DFT results

| crystal | symmetry | theory | bulk modulus K [GPa] |
|---|---|---|---|
| YLa$_{4}$ON$_{4}$ | C2/m | r2SCAN+rVV10 | 139 |
| MgLi$_{3}$CsTe$_{3}$ | Cmme | r2SCAN+rVV10 | 22 |
| Ta6In3C4 | P-6m2 | r2SCAN | 195 |
| Ni$_{4}$Hf$_{3}$Sb$_{4}$ | I$\bar{4}$2m | r2SCAN | 122 |
| SnPbHf$_{5}$B$_{8}$ | P3m1 | r2SCAN | 139 |
| Zr$_{5}$Hf$_{3}$N$_{2}$ | Ibam | r2SCAN | 129 |
| MoWZrO$_{8}$ | P2$_{1}$ | r2SCAN+rVV10 | 77 |
| SnCaNaON | R3m | r2SCAN+rVV10 | 66 |
| pyrite-type CdS$_{2}$ | Pa$\bar{3}$ | r2SCAN+rVV10 | 71 |
| Cu3S2 | R-3m | PBEsol | 102 |
| Pd$_{3}$BaO$_{4}$ | Pm$\bar{3}$n | r2SCAN | 159 |
| In$_{5}$Tl$_{3}$S$_{8}$ | Cc | r2SCAN | 26 |